DFT results

Within DFT-r2SCAN, PtPd<sub>3</sub>Si<sub>4</sub> (space group Pm, #6) is found to have an ε″ (interband, 3 eV) of 15 and an ε″ (interband, 5 eV) of 9.7. Within DFT-r2SCAN, In<sub>4</sub>Pt<sub>13</sub>Sc<sub>6</sub> (space group Im-3m, #229) is found to have a Sc 3d partial density of states at the Fermi level per eV per Sc atom of 0.73, a Pt 5d partial density of states at the Fermi level per eV per Pt atom of 0.25, an In 5s partial density of states at the Fermi level per eV per In atom of 0.066 and an In 5p partial density of states at the Fermi level per eV per In atom of 0.50.